Computed values

crystal & system & method & remark & result \\
\hline
solid C4HF10Sb (SMILES FC(F)(F)[C](F)(F)[SbH][C](F)(F)C(F)(F)F) & crystalline molecular solid, P21/c, 4 formula units per primitive unit cell, crystallographic disorder removed in the model & PBE0-D4//rev-vdW-DF2 & the same calculation in rev-vdW-DF2 missed its lab check on differences between like compounds & static sublimation energy (no vibrations) 56.6 kJ/mol; sublimation enthalpy at 298 K 51.9 kJ/mol; D4 dispersion part of the static sublimation energy 60.6 kJ/mol \\
solid Tb(diglyme)(hfac)3 & molecular crystal, orthorhombic Pna2_1, primitive cell with 4 formula units & r²SCAN+rVV10//rev-vdW-DF2 & the same calculation in rev-vdW-DF2 missed its lab check on differences between like compounds & static sublimation energy (no vibrations) 174.5 kJ/mol; sublimation enthalpy at 298 K (estimated as the static energy minus 2RT) 169.5 kJ/mol \\
solid Al(C13H30N3S)(Me)2 (C13H30N3S has SMILES CC(C)(C)N=S(C)(=NC(C)(C)C)[N-]C(C)(C)C) & crystalline molecular solid, P21/c, 8 formula units per primitive unit cell, crystallographic disorder removed in the model & PBE0-D4//rev-vdW-DF2 & the same calculation in rev-vdW-DF2 missed its lab check on differences between like compounds & static sublimation energy (no vibrations) 94.7 kJ/mol; sublimation enthalpy at 298 K (estimated as the static energy minus 2RT) 89.7 kJ/mol; D4 dispersion part of the static sublimation energy 103.2 kJ/mol \\